PBE+D3(BJ) predicts that neutral V_Se (next to 3 Nb) in MoNbS₂Se₂ [P3m1, No. 156] (24-atom supercell, referenced to the pure elements) has an E_f of 2.30 eV.

DFT-PBEsol gives a neutral Si vacancy in jadeite (NaAlSi2O6) [C2/c] (40-atom cell) a calculated largest energy gap near the Fermi level of 4.109 eV and a calculated E_gap (HOMO-LUMO) of 0.065 eV.

DFT-PBE predicts that neutral V_O (next to 2 Nb) in NbLa₃O₇ [Cmcm, No. 63] (44-atom supercell, referenced to the pure elements) has an E_f of 5.88 eV.

GFN1-xTB (tight binding) gives In₃P₂As [P-3m1, No. 164] a Hill shear modulus of 44.46 GPa, a polycrystalline Young's modulus (Hill) of 115.7 GPa, a c11 of 157.3 GPa, a c12 of 48.03 GPa, a c13 of 84.19 GPa and a c33 of 122.3 GPa.

DFT (LDA) predicts that Sb_Ge in Ca₃GeO [Imma, No. 74] (1/6 substitution) (remark: doubtful: it includes the strain energy of another functional's geometry) has an energy of substitution of -0.56 eV.

DFT (LDA) predicts that a (010) film of ordered W₀.₅Mo₀.₅ (approximately 9 Å thick, {110} in cubic notation, with tantalum replacing the outermost molybdenum) has a density of electronic states g(E) within roughly 0.2 eV on either side of the Fermi level of 0.697 states/eV per atom.

PET-OMat-S (machine-learned potential) predicts that Os₂Hf [P6₃/mmc, No. 194] has an atomic volume of 16.8 Å3/atom.

DFT-r2SCAN predicts that the (010) facet of Mo₂Ti [Fmmm, No. 69] (4.6 Å thick film) has a calculated electronic band gap of 0.00 eV.